Calculated properties

[evGW0 from r2SCAN] Na₂ZnTiO₄ (C2): minimum direct band gap (evGW0) = 6.45 eV
[r2SCAN+rVV10] SiAs2 (P-421m): E_exf = 22.5 meV/Å^2
[AFQMC on cohesion (with the RPA's size correction)] CaAgSeF (P4/nmm): auxiliary-field QMC cohesive energy E_coh = 4.18 eV per atom, fraction of the cohesive energy due to electron correlation = 33 %
[r²SCAN] Y₂Fe₆Be₁₁ (R3̄m), non-spin-polarized: average volume per atom = 10.7 A^3/atom
[r²SCAN] LiAlSi2O6 (C2/c), no spin: ρ_calc = 3.17 g/cm3, atomization energy per atom = 6.18 eV per atom; vs measured: LiAlSi2O6 (spodumene, C2/c): density = 3.2 g/cm³ (specific gravity of mineral)
[r²SCAN] BaPdPb3 (I4mm): average volume per atom = 30.1 A^3/atom
[r2SCAN+U] WReF8 (Cmmm): enthalpy of formation = -2.38 eV per atom
[r2SCAN+U] CeAlF₆ (R3̄): ρ_calc = 3.98 g/cm3, decomposition energy ΔE_d (compound minus competing phases) = 64 meV atom⁻¹